Calculated properties

With transition-state theory with Eckart tunneling on ωB97M-V//ωB97X-D3(BJ), we obtain for the gas-phase conversion of Hf(CH₃O)₄ to Hf(CH₃O)₃I via protonolysis by HI with release of CH₃OH (remark: this method missed its lab check on rates; overstated, as the saddle lies below the reactants) a log10 of the reaction efficiency k/k_coll at 100 °C in the high-pressure limit of -2.7, a log10 of the reaction efficiency k/k_coll at 200 °C in the high-pressure limit of -2.9, a log10 of the reaction efficiency k/k_coll at 300 °C in the high-pressure limit of -3.0 and a log10 of the reaction efficiency k/k_coll at 400 °C in the high-pressure limit of -3.1. With B2GP-PLYP-D3(BJ)//ωB97X-D3(BJ), we obtain for the gas-phase dissociative ionization e⁻ + SeH(hmds) → Se(hmds) + H⁺ + 2 e⁻ (hmds: bis(trimethylsilyl)amido) (remark: not checked against measurements) a 0 K thermochemical threshold energy of 16.29 eV. Calculations on polar orthorhombic (Pca21) Hf0.5Zr0.5O2 with Sr on 3.12% of the cation sites and compensating vacancies on 1.56% of the O sites ((001) film at -1% biaxial strain, one quasi-random Zr16Hf15SrO63 cell, uniform polarization reversal with the polar and spacer layers swapping roles) with DFT-PBEsol (remark: not checked against measurements) yield a polarization switching barrier of 58.8 meV per formula unit, a total energy change on polarization reversal with the dopant configuration frozen of 23.1 meV per formula unit and a Psp (half the switching charge along c) of 52.6 μC/cm2. Calculations on the second intermediate formed during Si–N scission of the Si3N4 model cluster Si(NHSiH₃)(NH₂)₂-NHSiH₃ by H₂PO₄⁻ in water (3 further explicit waters, etchant at 1 mol/L, associative path; at this point: adduct) with B3LYP-D4/C-PCM yield a r(Si–N_leaving) of 1.742 Å, an interatomic distance between Si and O in the new bond of 1.657 Å and an angle θ between the newly formed bond and the bond to the leaving group (LG) of 109 degrees. Calculations on bond scission in Ir(CH₂CHCH₂)₃* to give Ir(CH₂CHCH₂)₂* and CH₂CHCH₂* on Ir(111) with a pre-existing CO adlayer of density 5.6 nm⁻² (supercell area of 1.61 nm²) with rev-vdW-DF2 (remark: this method missed its lab check on clean surfaces' barriers; the barrier may be too high, as the path starts above the reactants' lowest state; no saddle was found on the path) yield an energy barrier of the proposed pathway from the adsorbed reactant of 0.62 eV. Calculations on a Ga atom (with a share of the trapped electrons; neighbours O at 1.91, 1.93 and 1.96 Å; nearest metal Zn at 2.37 Å; 2.37 Å from the defect) at an O vacancy holding one H (charge -1; as H on metal; the missing O was bonded to 2 Ga and 1 Zn; nearest metals Zn at 1.8 Å, Ga at 1.8 Å, Ga at 2.4 Å, Ga at 3.0 Å and Ga at 3.2 Å) in non-crystalline Ga-Zn oxide of metal composition Ga:Zn = 2:1 with r2SCAN ΔSCF (remark: not checked against measurements; a learned potential made the glass; it may ionize in a larger cell; metals trap two of the electrons; without the cell's charged background, about 0.2 eV higher per unit of positive charge) yield an EB(Ga 2p) − ⟨EB(Ga 2p, defect-free film)⟩ of -1.08 eV. Calculations on Ca/W co-substituted Pca2₁ HfO₂ (Ca on 6.25% of cation sites, W on 6.25% of cation sites) (zero stress, single Hf₂₈Ca₂W₂O₆₄ SQS cell, homogeneous polarization switching with polar and spacer layers interchanged) with DFT-r2SCAN (remark: the same calculation in r2SCAN+rVV10 missed its lab check; another path to the same state is lower; real films switch at far lower fields) yield a forward intrinsic coercive field (maximum-slope estimate from the switching path) of 15.1 MV/cm and a backward intrinsic coercive field (maximum-slope estimate from the switching path) of 15.2 MV/cm. Calculations on the Ca_Zr defect in monoclinic ZrO₂ (charge -1, spin 1/2, about C1 symmetry, nucleus: Zr with 7 O at 2.03 to 2.31 Å, 4.55 Å from the atom with the most spin) with DFT-HSE06 (remark: this charge is never the stable one; the isotropic part is numerically unsure by about 3 MHz; the isotropic part lacks core polarization) yield an isotropic hyperfine parameter a for zirconium-91 of -0.59 MHz. Calculations on the band of the symmetric N-H stretch of NH2 bonded to Hf (the lower in wavenumber of 2 such; one mode per cell) at the reacting site before the step N-HfCl(NH2)2* + NH3 → N-Hf(NH2)3* + HCl (earlier: HfCl4 binds at N-H and loses Cl as HCl, then NH3 replaces the grafted group's Cl with NH2, releasing HCl (twice)) on β-Si₃N₄(0001) covered with NH₂ (6.0 nm⁻²) and NH (6.0 nm⁻²) (1.5 nm² surface cell) with DFT-PBEsol yield an average interatomic distance in the bonds that stretch of 1.029 Å. With DFT-r2SCAN, we obtain for the bound S–vacancy pair, with the vacancy on the N site, in TiAlN₂ (I4₁/amd, no. 141) (S next to 3 Al, 3 Ti and 2 N) (remark: rough, from a coarse k-mesh) a defect relaxation volume of 12.0 Å³. With r2SCAN+rVV10, we obtain for the band of the La-O stretch of O bonded to Hf and La (mixed with the skeletal bend at Hf bonded to three N and O; 2 modes per cell) at the reacting site after the step La-O-H* + Hf(NMe2)4 → La-O-Hf(NMe2)3* + HNMe2 (earlier: LaCp3 binds at O-H and loses Cp as CpH, then H2O replaces the grafted group's Cp with OH, releasing CpH (twice)) on hydroxylated α-cristobalite SiO₂(101) (single silanols, 4.9 OH/nm²) (1.6 nm² surface cell) (remark: such values missed their lab check in r2SCAN+rVV10; other bonds also changed, which the equation doesn't show; the product may have lower forms; less sure, as it couples to atoms that were held) a harmonic vibrational frequency of the band's lowest mode of 431 1/cm and a highest harmonic frequency in the band of 437 1/cm. With optB88-vdW//rev-vdW-DF2, we obtain for the Al(CH₃)₂ClI* → Al(CH₃)₂Cl* + I* step on a η2-CuAl(001) slab with Al/Cu termination, Miller indices referred to axes b < c < a (remark: the same calculation in rev-vdW-DF2 missed its lab check) an intrinsic activation energy of the surface step, from the adsorbed reactant of 0.45 eV. With r2SCAN on HSE06 geometries, we obtain for N_O–Y_Ti in anatase (TiO₂) (charge +1, spin 1/2, about Cs symmetry, nucleus: Y with 5 O at 2.12 to 2.26 Å and 1 N at 2.42 Å, part of the defect, 2.42 Å from the atom with the most spin) a net spin within the atom's Voronoi cell of 0.004 electrons. With DFT-r2SCAN, we obtain for B_C–Ga_Si in 4H-SiC (4H, q = 0, sites: C (4 Si at 1.89 Å) and Si (4 C at 1.89–1.90 Å)) (remark: such values missed their lab check; the frozen core may make Si's shifts 10 to 20% too large) a silicon 2p initial-state chemical shift in binding energy, referenced to the perfect lattice and averaged over the 2 atoms in the lower-valued of 2 distinct sets lying 2.4 Å from the centre of the defect of -0.47 eV, an initial-state ΔEB(Si 2p) w.r.t. perfect crystal (one atom at r = 2.4 Å from defect center, higher-valued of 2 site types at this r) of -0.41 eV, an initial-state Si 2p core-level binding-energy shift relative to the perfect crystal, averaged over 2 atoms 3.3 Å from the defect center of -0.12 eV, an initial-state Si 2p core-level binding-energy shift relative to the perfect crystal, averaged over 2 atoms 3.7 Å from the defect center of -0.06 eV, an initial-state ΔEB(Si 2p), defective minus perfect crystal, for a single atom 3.9 Å from the defect centre (lower signed value of 2 site types there) of 0.03 eV and an initial-state ΔEB(Si 2p) w.r.t. perfect crystal (one atom at r = 3.9 Å from defect center, higher-valued of 2 site types at this r) of 0.09 eV. With r2SCAN+rVV10, we obtain for the reaction H2(g) → H* + H* (dissociative adsorption) at the two atoms of one dimer (bare As and bare As) on bare AlAs(001)-c(4×4) (β structure) (for the centre dimer of a block in a cell of 1.28 nm²) a zero-point vibrational energy (ZPVE) correction to the barrier height, measured from the adsorbed state of -0.02 eV, a zero-point vibrational energy (ZPVE) correction to the TS energy, relative to the separated reactants of 0.02 eV and a ZPE contribution to the adsorption energy of the precursor state before reaction of 0.04 eV. Calculations on the Sc_Ge defect in alpha-quartz GeO₂ with DFT-r2SCAN yield a minimum Sc–O interatomic distance in charge state +3 of 1.87 Å, a Δr(Sc) from the lattice site, q = +3 of 1.54 Å, a minimum Sc–O interatomic distance in charge state 0 of 1.92 Å, a Δr(Sc) from the lattice site, q = 0 of 0.64 Å, a minimum Sc–O interatomic distance in charge state -1 of 1.96 Å and a Δr(Sc) from the lattice site, q = -1 of 0.16 Å. Calculations on an O atom (bonded to 3 Ga; 3.12 Å from the defect) at an O vacancy (charge 0; the missing O was bonded to 3 Ga; nearest metals Ga at 1.4 Å, Ga at 1.8 Å, Ga at 2.2 Å, Ga at 3.4 Å and Ga at 3.4 Å) in non-crystalline In-Ga oxide of metal composition In:Ga = 1:5 with DFT-r2SCAN (remark: not checked against measurements; a learned potential made the glass; with the core hole its sign may differ) yield an initial-state O 1s binding energy relative to the average for oxygen in the defect-free film of -0.41 eV and an O 1s BE shift (initial state only, same atom, defective minus pristine) of -0.35 eV. Calculations on RuO₄ on an initially clean (10-10) surface of GaN (molecular adsorption, coverage 1.01 nm⁻²) with RPBE-D3//r2SCAN+rVV10 (remark: not checked against measurements; the gap nearly closes, so it's sensitive to the cell and method; at best metastable, as a reacted form is lower in r2SCAN+rVV10) yield an adsorption energy, negative when adsorption is favourable of -1.67 eV. Calculations on gaseous Si(iPr)4 (name: tetraisopropylsilane) with binary-encounter-Bethe (BEB) theory on G0W0 levels//ωB97X-D3(BJ) (remark: this method missed its lab check) yield a maximum total electron-impact ionization cross section of 40.2 Å². With RPBE, we obtain for Au at the Σ13 (431)[-111] symmetric tilt grain boundary in bcc Mo (one solute atom per 1.01 nm²) (remark: only its sign in r2SCAN was checked against measurements) a Rice-Wang embrittlement energy per solute atom, signed negative for embrittlers and positive for cohesion enhancers, solute at its lowest-energy site on either fracture surface of -1.46 eV. Calculations on randomly placed interstitial B atoms in CuAl2 (I4/mcm) (11.9 per 100 lattice sites) with DFT-PBEsol (remark: the interstitials may not be on their most stable site) yield a mass per unit volume of 4.36 g cm⁻³ and a volume change relative to the perfect crystal with the same number of lattice sites (uncertainty at least 0.5 percentage points) of 6.5 %. Calculations on an O atom (bonded to 2 In and 2 Ga; 2.86 Å from the defect) (the higher in coupling of 2 such) at an O vacancy with one H 3.5 Å away (charge -1; as H on metal; the missing O was bonded to 3 In and 1 Zn; the metals nearest to the vacant site are Zn at 1.5 Å, Zn at 1.7 Å, Zn at 1.8 Å, Zn at 2.4 Å and Zn at 3.2 Å) in glassy InGaZnO₄ with HSE06 on r2SCAN geometries (remark: such values missed their lab check; a learned potential made the glass; metals trap two of the electrons, and in HSE06 such forms are almost never as stable as charge +1; includes a lasting rearrangement of the glass) yield a nuclear quadrupole coupling constant C_Q of ¹⁷O of 2.40 MHz. With r2SCAN on r2SCAN+rVV10 geometries, we obtain for a freestanding ZrO₂ membrane with (111) faces and 6 cation layers, derived from the monoclinic P21/c polymorph (clean surfaces, 1 substitutional Ti for Zr in a 49 Å² lateral cell, dopants at the film centre) (remark: not checked against measurements) an energy of solution of rutile TiO₂ with formation of monoclinic ZrO₂ of 0.357 eV per Ti and an absolute value of the change in the vacuum potential jump on dopant incorporation of 0.20 eV. With DFT-r2SCAN, we obtain for a Zn atom (bonded to 4 O at 1.92 to 2.03 Å) in amorphous indium gallium zinc oxide with an atomic ratio of In:Ga:Zn = 5:1:6 (quenched structure 5, no defects) (remark: such values missed their lab check; a learned potential made the glass) a ⁶⁷Zn NQCC (C_Q) of 18.0 MHz and a quadrupolar asymmetry parameter ηQ of 0.28. Calculations on V_Ga near the Al₂SiO₅/GaN(0001) interface (6.1 Å inside GaN from its Ga-polar (0001) interface with Al₂SiO₅ (interface 1), bonded to 4 N) with DFT-HSE06 (remark: one site in one model; the defect moves or rebonds away from this site; not converged with the cell's size; an unsure charge correction; this method missed its lab check; includes rebonding) yield a position of the vertical +4 → +3 level above the top of the valence band of GaN of 1.40 eV, a structural relaxation energy after vertical charging, q = +4 to q = +3 of 1.08 eV, a position of the vertical +3 → +4 level above the top of the valence band of GaN of -0.47 eV, a structural relaxation energy after vertical charging, q = +3 to q = +4 of 0.79 eV and an offset ΔQ of the potential energy minima in the configuration coordinate diagram, +4/+3 of 7.0 amu^½ Å. Calculations on a C atom (in C5H5; bonded to H and 2 C, and to Pd of the surface; one of 5 alike) of reacted MgCp2 (split into C5H5Mg (on Pd) and C5H5 (on Pd)) on bare Pd(111) (coverage 0.95 per nm²) with PBEsol ΔSCF on r2SCAN+rVV10 geometries (remark: its lab check passed, but had no case like this; other products may be lower) yield a BE(C 1s) relative to the Fermi edge with single-line experimental calibration of 284.17 eV. With LAK on r2SCAN geometries, we obtain for an O atom (bonded to 3 In and 1 Zn; 2.74 Å from the defect) at an O vacancy holding one H (charge -1; as H on metal; the missing O was bonded to 4 Zn; nearest metals Zn at 1.6 Å, Zn at 1.6 Å, Zn at 1.8 Å, Zn at 2.1 Å and Zn at 3.3 Å) in amorphous In-Zn oxide (In:Zn = 1:2) (remark: such values missed their lab check; a learned potential made the glass; it may ionize in a larger cell; metals trap two of the electrons, and in HSE06 such forms are almost never as stable as charge +1) a nuclear quadrupole coupling constant C_Q of ¹⁷O of -2.13 MHz. Calculations on one F atom on a suspended h-BN monolayer with an SW defect (the relaxed defect's two sides differ, and one is called the upper, at its deepest site) with rev-vdW-DF2 on r2SCAN+rVV10 geometries (remark: bonds of the sheet break open; new bonds form within the sheet; the atom heals the defect) yield a total spin magnetic moment of 1 Bohr magnetons. With HISS, we obtain for Al_Hf–Al_Hf in monoclinic HfO₂ (P2₁/c, no. 14) (total magnetic moment 1 μB for q = -1 and 0 μB for q = -2, metastable configuration at q = -1) (remark: one charge is never the lowest (negative U); the host also self-traps holes; from an extrapolated curve; such barriers missed their lab check, and real ones can be far lower) a classical hole capture barrier at charge -2 from the configuration coordinate diagram of 0.02 eV. With DFT-r2SCAN, we obtain for one impact of a neutral 25 eV Xe atom on bare silicon (100) with p(2×2) dimer buckling (arriving at 90° to the surface plane, directed at a point 0.1 Å from the highest silicon atom, line of approach 0.10 Å from top Si and 1.82 Å from Si 1.4 Å down from the top, target at 0 K, as the force on the impinging particle reaches its maximum) (remark: not checked against measurements; one trajectory, not a mean) a potential energy V (zero for the slab at rest with the projectile far away) of 4.21 eV. With RPBE, we obtain for Mn diffusion along the Σ17 (410)[001] symmetric tilt grain boundary in fcc Cu (remark: the same calculation in r2SCAN missed its lab check) a vacancy-mediated migration barrier of substitutional Mn on Cu sites along [001], as an Mn–vacancy pair of 0.80 eV and a vacancy-mediated migration barrier of substitutional Mn on Cu sites along [1-40], as an Mn–vacancy pair of 1.24 eV. With DFT-r2SCAN, we obtain for an O atom (bonded to 2 Ga and 1 Zn; 2.78 Å from the defect) at interstitial H (charge -1; as a hydroxyl; nearest metals Zn at 2.3 Å, Zn at 2.5 Å, Zn at 2.5 Å, Zn at 2.6 Å and Ga at 2.9 Å) in amorphous indium gallium zinc oxide with an atomic ratio of In:Ga:Zn = 1:1:4 (remark: such values missed their lab check; a learned potential made the glass; it may ionize in a larger cell; metals trap two of the electrons, and in HSE06 such forms are almost never as stable as charge +1; includes a lasting rearrangement of the glass) a nuclear quadrupole coupling constant C_Q of ¹⁷O of 5.36 MHz and a quadrupolar asymmetry parameter ηQ of 0.36.